Simulation summary

the transition state of the gas-phase protolysis IrCp(CO)2 + HI → IrI(CO)2 + CpH, singlet path; ωB97X-D3(BJ); absolute value of the imaginary frequency 1152 cm⁻¹; net charge of the first reactant fragment from Hirshfeld population analysis 0.46 e
the transition state of the gas-phase ligand exchange Rh(acac)(cod) + AlH3 → RhH(cod) + AlH2(acac), singlet path, step 2 of 2; acac: acetylacetonate, cod: 1,5-cyclooctadiene; ωB97X-D3(BJ); absolute value of the imaginary frequency 68 cm⁻¹; r(Rh–Al) for the extra bond linking the two reactants 2.67 Å; Mayer bond order of the extra rhodium–aluminum bond connecting the two reactant fragments 0.38; net charge of the first reactant fragment from Hirshfeld population analysis 0.19 e
transition state for gas-phase ligand exchange between VOCl$_{3}$ and AlH$_{3}$ to give VH(O)Cl$_{2}$ and AlH$_{2}$Cl, on the singlet potential energy surface; ωB97X-D3(BJ); absolute value of the imaginary frequency 218 cm⁻¹; r(V–Al) for the extra bond linking the two reactants 2.69 Å; Mayer bond order of the extra vanadium–aluminum bond connecting the two reactant fragments 0.24; r(O–Al) for the extra bond linking the two reactants 1.85 Å; Mayer bond order of the extra oxygen–aluminum bond connecting the two reactant fragments 0.68; net charge of the first reactant fragment from Hirshfeld population analysis -0.20 e
gas-phase transition state en route from MoO$_{2}$F$_{2}$ and BCl$_{3}$ to the addition product MoO(BCl$_{2}$O)ClF$_{2}$, on the singlet potential energy surface; ωB97X-D3(BJ); absolute value of the imaginary frequency 227 cm⁻¹; net charge of the first reactant fragment from Hirshfeld population analysis 0.02 e
the transition state of the gas-phase abstraction ZrCl4 + CH3 → ZrCl3 + CH3Cl, doublet path; ωB97X-D3(BJ); absolute value of the imaginary frequency 594 cm⁻¹; r(Zr–C) for the extra bond linking the two reactants 3.87 Å; Mayer bond order of the extra zirconium–carbon bond connecting the two reactant fragments 0.18; net charge of the first reactant fragment from Hirshfeld population analysis -0.10 e; spin density summed over the first reactant's atoms 0.59
the transition state of the gas-phase reaction Si(CH3)2(N(CH3)2)2 + C6H5OH → Si(CH3)2(OC6H5)(N(CH3)2) + HN(CH3)2, singlet path; second reactant: a molecular model of a phenolic hydroxyl; surface modeled: an oxidised carbon mask, or a resist; ωB97X-D3(BJ); absolute value of the imaginary frequency 75 cm⁻¹; net charge of the first reactant fragment from Hirshfeld population analysis 0.36 e
transition state of the gas-phase reaction Ru(cyclo[CHCHCHCHN])(EtCp) + SiH(NH2)3 → RuH(EtCp) + Si(NH2)3(cyclo[NCHCHCHCH]), singlet path; second reactant: a molecular model of a hydride on nitride; surface modeled: silicon nitride; ωB97X-D3(BJ) (remark: another of the model's groups binds in the highest saddle, which may lie too low); absolute value of the imaginary frequency 79 cm⁻¹; r(Ru–N) for the extra bond linking the two reactants 2.19 Å; Mayer bond order of the extra ruthenium–nitrogen bond connecting the two reactant fragments 0.39; r(Ru–Si) for the extra bond linking the two reactants 2.48 Å; Mayer bond order of the extra ruthenium–silicon bond connecting the two reactant fragments 0.33; net charge of the first reactant fragment from Hirshfeld population analysis -0.04 e
transition state of the gas-phase protolysis Ni(tmeda)Cl2 + HI → Ni(tmeda)ClI + HCl, triplet path; tmeda: tetramethylethylenediamine; ωB97X-D3(BJ); absolute value of the imaginary frequency 283 cm⁻¹; net charge of the first reactant fragment from Hirshfeld population analysis 0.09 e; spin density summed over the first reactant's atoms 1.93
the transition state of the gas-phase ligand exchange MoH2Cp2 + Al(CH3)2Cl → MoHCp2Cl + AlH(CH3)2, singlet path; ωB97X-D3(BJ); absolute value of the imaginary frequency 397 cm⁻¹; net charge of the first reactant fragment from Hirshfeld population analysis 0.41 e
transition state of the gas-phase abstraction Pt(CH3)3Cp + H → Pt(CH2)(CH3)2Cp + H2, doublet pathway; ωB97X-D3(BJ); absolute value of the imaginary frequency 1453 cm⁻¹; net charge of the first reactant fragment from Hirshfeld population analysis 0.06 e; spin density summed over the first reactant's atoms 0.59
gas-phase protonolysis TS for NbCl5 + (CH3)2NNH2 → Nb(CH3N(CH3)NH)Cl4 + HCl, reaction path with spin multiplicity 1; ωB97X-D3(BJ); absolute value of the imaginary frequency 950 cm⁻¹; net charge of the first reactant fragment from Hirshfeld population analysis -0.28 e
transition state of the gas-phase reaction Hf(CH3O)3Cp + cyclo[CH2SiH2CH2SiH2] → Hf(CH2SiH2CH2SiH2OCH3)(CH3O)2Cp, singlet path; second reactant: a molecular model of a carbosilane ring of two Si; surface modeled: a low-k organosilicate; ωB97X-D3(BJ); absolute value of the imaginary frequency 76 cm⁻¹; net charge of the first reactant fragment from Hirshfeld population analysis 0.15 e